| formula | symmetry | system | functional | density of states within about 0.4 eV of the Fermi level [states/eV per atom] | spin polarisation near the Fermi level [%] | net spin moment of the cell [μB] | largest spin moment on one atom [μB] |
|---|---|---|---|---|---|---|---|
| TaMoN | P4/nmm | Mn dopant on a Ta site (MnTa), sublattice concentration 1/8 | PBEsol | 0.344 | 14.66 | 3.604 | 3.406 |